crystal  space group  system  theory  remark  result  measured
B4PN3  P-43m  -  DFT-PBEsol  without LO-TO splitting  highest zone-center phonon frequency 1160 cm⁻¹  -
cubic LaH3  -  -0.5% uniaxial strain along [110]  MACE-MPA-0 (machine-learned potential)  without LO-TO splitting  highest zone-center phonon frequency 960 cm⁻¹  -
SnGeO4  Cmmm  +1.6% uniaxial strain along [100], other dimensions held  DFT-PBE  -  theoretical smallest direct gap 0.449 eV  -
ZrSiO4  P4/nbm, No. 125  +4.5% shear strain between [100] and [001]  DFT (r2SCAN)  doubtful  mean electron effective mass 2.08 electron masses  -
MnFe3PdNi3  P4mm  -  PET-OMat-S (machine-learned potential)  -  lowest optical phonon at the zone centre (negative if imaginary) 73.18 cm⁻¹  -
Ga3P2As  P3m1  -  DFT-PBEsol  -  theoretical smallest direct gap 1.187 eV  -
orthorhombic perovskite PbBaO3  -  started as C2/m  DFT-PBEsol  -  formation energy -1.80 eV per atom  -
CdCaGe  P-62m, No. 189  -  DFT (r2SCAN)  doubtful: it includes the strain energy of another functional's geometry  formation energy -0.56 eV per atom  -
Sn2CuAu3  Immm, No. 71  -  PET-OMAD-S (machine-learned potential)  -  lowest optical phonon at the zone centre (negative if imaginary) 20.25 cm⁻¹  -
VTaN2  P-6, No. 174  +1.5% uniaxial strain along [0001]  rev-vdW-DF2  doubtful  density of states within about 0.4 eV of the Fermi level 0.254 states/eV per atom  -
MgTiO3  I4/mcm  at 4 GPa  DFT-PBE  -  change in volume -2.165 %  -
Bi4PbTe7  P-3m1, No. 164  -  HSE06@PBE  doubtful: the step to a band edge, which was taken from another method's bands, may not hold here  theoretical band gap 0.59 eV  band gap 0.2 eV
AlGa2InAs4  Pm, No. 6  +2.4% uniaxial strain along [010], other dimensions held  DFT-PBE  -  theoretical band gap 0.38 eV  -
CuInPI  I212121  -1.5% biaxial strain in the (100) plane  DFT (LDA)  -  volume 25.5 Å³ per atom  -
PbSn2Si  Pmm2, No. 25  -  DFT-PBE  -  volume 33.9 Å³ per atom  -
W3MoS6Se2  Cm, No. 8  -  PBE+D3(BJ)  -  hole mass (harmonic mean over directions) 0.714 m_e  -